First-principles data

Crystal & Space group & Case & Method & Result \\
\hline
GaSb (gallium antimonide) & #216 & Zn_Ga at the Sb core of the 30° Shockley partial dislocation, Burgers vector 1/6⟨112⟩, line along ⟨110⟩, glide plane (111), core structure: glide set, with its core atoms paired along the line, one defect per 17.3 Å of line & DFT (r2SCAN) & nearest-neighbour distance of Zn in the bulk, charge state -1 2.62 Å; Löwdin atomic charge on Zn in the bulk (q = -1) 1.17 e \\
GaAs (gallium arsenide) & #216 & interstitial Zn at the Ga core of the vacancy-type Frank partial dislocation, Burgers vector 1/3⟨111⟩, line along ⟨110⟩, fault plane (111), lowest core structure found, one defect per 16.0 Å of line & DFT (r2SCAN) & nearest-neighbor distance of Zn at the dislocation core, charge state 0 2.49 Å; q_Löwdin(Zn) at the dislocation core, defect charge q = 0 1.24 e; core-centre distance of the minimum-energy site, charge 0 4.0 Å; excess Voronoi cell volume in the defect-free core at its preferred segregation site (charge state 0) 7.0 % \\